Calculated properties

Crystal	Space group	Functional	E_f [eV/atom]
Li4Tl3Pb	I4/mmm	DFT-r2SCAN	-0.27
BaCu2SnTe4	P3121	r²SCAN+rVV10	-0.62